DFT results

BiTlOSe (space group #129) / r2SCAN shifted to the HSE06 gap + spin-orbit coupling / theoretical absorption onset energy minus bandgap: 0.37 eV / energy at which direct absorption first reaches 10 per micrometre: 1.88 eV / direct absorption coefficient at 589 nm: 34 per μm / limiting efficiency of a 0.5-micrometre-thick solar cell based on the direct absorption spectrum: 14.5 %